We ran r²SCAN+rVV10 on the reaction Si-O + H2S → Si-SH + H-O of one molecule with one Si-O bond in amorphous SiOCN with 11 at.% H (Si40O40N18C10H14 model) (in the reaction product, for a 1.62 Å bond chosen as representative, where the Si under attack was bound to 3 O and 1 N and the departing O to 2 Si at 120° to the bond) (remark: the glass is a bond-switching model; the attacked bond doesn't fully break) and found that its separation between the Si under attack and the departing O is 1.83 angstrom, its Si–S distance (attacked atom to the molecule's S) is 2.21 angstrom, its internuclear distance r from the transferred H to the S of the attacking molecule is 3.69 angstrom and its distance d(O–H) between the leaving and transferred atoms is 0.99 angstrom.